First-principles data

According to ωB97X-D3(BJ), the gas-phase protolysis Ru(CH3)Cp(CO)2 + HCl → Ru(CH3)Cl(CO)2 + CpH has a length of the new ruthenium–chlorine bond in the first reaction product of 2.27 Å, a Mayer bond index for the Ru-Cl bond formed in the first product of 0.85, a charge on Ru in the first product from Hirshfeld population analysis of 0.41 e, a r(H–C) for the bond formed in the second product of 1.11 Å and a H-C Mayer BO (bond formed, product 2) of 0.92.